Simulation summary

We ran r2SCAN+U on W<sub>2</sub>MnYO<sub>8</sub> [P-1] and found that its calculated density is 7.29 g/cc and its energy relative to competing phases is 31 meV/atom.
When Bi3ScO6 [R-3] is calculated with r2SCAN+rVV10, the calculated density is 8.08 g/cc, the energy relative to competing phases is 63 meV/atom and the atomization energy per atom is 4.79 eV atom⁻¹.
When Th<sub>2</sub>CN [P4/mmm] is calculated with r2SCAN, the calculated density is 11.06 g/cc, the energy relative to competing phases is 8 meV/atom, the atomization energy per atom is 7.17 eV atom⁻¹ and the DOS(E<sub>F</sub>) is 0.41 per eV per atom.
When Pt<sub>2</sub>MnSe<sub>6</sub> [P-31m] is calculated with r2SCAN, the calculated density is 7.28 g/cc, the energy relative to competing phases is 19 meV/atom and the atomization energy per atom is 3.82 eV atom⁻¹.
We ran r2SCAN+rVV10 on Al<sub>2</sub>SeS<sub>2</sub> [I4<sub>1</sub>md] and found that its calculated density is 2.72 g/cc, its energy relative to competing phases is 20 meV/atom and its atomization energy per atom is 4.42 eV atom⁻¹.
When Si<sub>2</sub>Te [R-3m] is calculated with vdW-DF-cx, the calculated density is 4.16 g/cc, the energy relative to competing phases is 250 meV/atom and the DOS(E<sub>F</sub>) is 0.44 per eV per atom.
When W<sub>2</sub>Ag<sub>2</sub>O<sub>7</sub> [P-1] is calculated with r2SCAN, the calculated density is 7.68 g/cc, the energy relative to competing phases is -7 meV/atom and the atomization energy per atom is 5.52 eV atom⁻¹.
We ran r2SCAN on PtSr<sub>2</sub>As<sub>2</sub> [Immm] and found that its calculated density is 6.93 g/cc, its energy relative to competing phases is 31 meV/atom, its atomization energy per atom is 4.19 eV atom⁻¹ and its DOS(E<sub>F</sub>) is 0.02 per eV per atom.
We ran r2SCAN on ZrTa2C [Cmmm] and found that its calculated density is 11.87 g/cc, its energy relative to competing phases is 67 meV/atom, its atomization energy per atom is 7.78 eV atom⁻¹ and its DOS(E<sub>F</sub>) is 0.55 per eV per atom.
When Zr<sub>3</sub>O [Cmmm] is calculated with r2SCAN, the calculated density is 6.76 g/cc, the energy relative to competing phases is -9 meV/atom, the atomization energy per atom is 6.49 eV atom⁻¹ and the DOS(E<sub>F</sub>) is 0.44 per eV per atom.
We ran r2SCAN+rVV10 on chalcopyrite GaCuTe<sub>2</sub> and found that its calculated density is 6.00 g/cc, its energy relative to competing phases is -33 meV/atom and its atomization energy per atom is 3.36 eV atom⁻¹. Experimentally, it has a density of 5.99 g/cm³ (chalcopyrite) and a cohesive energy of 3.239 eV per atom (heat of atomization).
When Bi<sub>3</sub>Sn<sub>10</sub>In<sub>3</sub> [P-62m] is calculated with r2SCAN+rVV10, the calculated density is 7.78 g/cc, the energy relative to competing phases is 193 meV/atom, the atomization energy per atom is 2.96 eV atom⁻¹ and the DOS(E<sub>F</sub>) is 0.46 per eV per atom.